Calculated properties

DFT (LDA) run on TiCuAl4 in P4/nmm, vanadium dopant on a titanium site, 1 in 4 (remark: doubtful: it includes the strain energy of another functional's geometry) finished: substitution energy = 0.47 eV
DFT-PBE run on ordered Ga0.5Al0.5P in R3m, S_P (next to 3 Al and 1 P), 1 in 14 finished: substitution energy = 0.27 eV
PET-OMat-S (machine-learned potential) run on YF3 in Pm-3m, Hf substituting for Y, 1 in 8 finished: substitution energy = 2.58 eV
DFT-PBE run on ordered Ga0.5Al0.5N in Pmc21, B_Ga, 1 in 8 finished: substitution energy = 0.30 eV
PET-OMat-S (machine-learned potential) run on merenskyite (palladium ditelluride), Cl_Te, under +0.8% of biaxial strain in the (0001) plane, 1 in 18 finished: substitution energy = -0.33 eV
DFT (r2SCAN) run on HfMoC2 in P-3m1, Nb_Hf, 1 in 9 finished: substitution energy = 0.72 eV
MACE-MPA-0 (machine-learned potential) run on cubic antiperovskite Ca3NSb, Sn_Sb, 1 in 7 finished: substitution energy = 1.39 eV
DFT (r2SCAN) run on CdHgZnTe3 in P1, As substituting for Te (site 1 of 6), 1 in 18 (remark: doubtful: it includes the strain energy of another functional's geometry) finished: substitution energy = 1.21 eV
DFT-PBE run on TaC in P63mc, P substituting for C (site 1 of 2), 1 in 16 (remark: doubtful) finished: substitution energy = 0.91 eV
DFT-PBEsol run on rhombohedral BiAlO3 in R3c, Ti_Al, 1 in 8 finished: substitution energy = 0.77 eV
DFT-PBE run on Pt2Ge in P31m, Al_Ge (site 2 of 2), 1 in 9 finished: substitution energy = -1.26 eV
DFT-PBEsol run on KLaSiS4 in P21/m, Ba substituting for La, 1 in 4 finished: substitution energy = 1.93 eV